r²SCAN gives WN (P63mc) a cell length a of 2.904 Å, a unit cell dimension c of 6.441 Å, a crystal density of 13.97 g/cc and an average nearest-neighbour interatomic distance of 1.998 Å. Measurements on WN (hexagonal, P-6m2) find a density of 15940 kg/m³.
WC predicts that B1-MoN has a density of states N(E) averaged over approximately EF ± 0.2 eV of 0.810 states/eV per atom and a Fermi-surface average of vF of 6.291 10⁵ m/s.